DFT results

La3Ni2Rh2Ge4 in Immm; r²SCAN; ħω_p 3.47 eV; rms electron group velocity at E_F 3.82 ×10⁵ m/s; ρλ 16.4 ×10⁻¹⁶ Ω m²; smallest principal plasma frequency 2.23 eV; maximum Drude plasma frequency 4.00 eV; resistivity–mean free path product along the best axis 12.5 ×10⁻¹⁶ Ω m²
ZnSc3N2 in P6_3/mmc; r²SCAN; mean net atomic charge of Zn from Bader analysis -1.20 e; mean net atomic charge of Sc from Bader analysis 1.69 e; mean net atomic charge of N from Bader analysis -1.94 e